DFT results

1. 4H-SiC (P6_3mc, hexagonal), complex formed by F on the C site and Sc on the Si site, 4H structure, net charge +1, Cs-symmetric geometry: r2SCAN meta-GGA mean distance from F to 2 Si neighbours (for the defect's F) 1.879 Å, net spin moment 1 μB